DFT results

r²SCAN+rVV10 gives Nb substituting for Si in CuSiO3 [Pmma] (1 in 8) (remark: not the ground state) a M_tot per cell of 7 μ_B and a largest local magnetic moment (spin contribution) of 0.684 μ_B.
optB88-vdW gives tin substituting for aluminum (site 1 of 2) in InGaAl2S6 [R3] (site fraction 1/6) (remark: doubtful: the moment doesn't fit the electron count, so bands are partly filled on this k-mesh) a M_tot per cell of 0.582 μ_B and a largest local magnetic moment (spin contribution) of 0.126 μ_B.